crystal; symmetry; theory; ΔH_mix relative to ScAgTiS4 (Imma) and ScAgTiSe4 (Imma) [meV per atom]
Sc2Ag2Ti2Se7S; Cm; PBEsol; 3.352